Simulation summary

| formula | symmetry | method | remark | MgSe–MgTe mixing energy (Fm-3m endmembers as reference) [meV per atom] |
|---|---|---|---|---|
| Mg2TeSe | P4/mmm | HSE06 | doubtful: it includes the strain energy of another functional's geometry | 57.18 |